First-principles data

Ga₄AlP₅ (100) in Imm2, orthorhombic, 7.8 Å thick by SevenNet-l3i5 (machine-learned potential) -> specific surface energy 0.74 J/m²
InGaSb2 in P3m1, (11-20) surface, 8.9 Å film by r2SCAN+rVV10 (remark: doubtful: it includes the strain energy of another functional's geometry) -> specific surface energy 0.50 J/m²
TaNbAl₆ (010) in C2/m, monoclinic, 9.6 Å thick by GGA-PBE (remark: doubtful: it includes the strain energy of another functional's geometry) -> specific surface energy 2.07 J/m²
Pb₂STe (010) in C2/m, monoclinic, 4.4 Å thick by PET-OMAD-S (machine-learned potential) -> specific surface energy 0.23 J/m²
Zn₂SSe (11-20) in R3m, rhombohedral, 3.9 Å thick by GGA-PBEsol -> specific surface energy 0.36 J/m²
NbAlN2 in P-3m1, (11-20) surface, 7.2 Å film by LDA -> specific surface energy 2.92 J/m²
HfNi₂Si₂ (100) in I4/mmm, tetragonal, 5.6 Å thick by PET-OMAD-S (machine-learned potential) -> specific surface energy 2.27 J/m²
MoPt2-type VPt2 in Immm, (001) surface, 16.8 Å film by WC (remark: doubtful: it includes the strain energy of another functional's geometry) -> specific surface energy 2.62 J/m²